Q: What does DD-PBE0 on HSE06 geometries give for interstitial tantalum in cubic GaAs (charge +1, spin 1, about C3v symmetry, nucleus: As with 4 Ga at 2.47 to 2.55 Å and 1 Ta at 2.83 Å, 2.83 Å from the atom with the most spin, mean of 3 alike)?
A: The ⁷⁵As nuclear quadrupole coupling constant is 18.2 MHz and the site spin magnetisation (Voronoi-cell integration) is 0.097 electrons.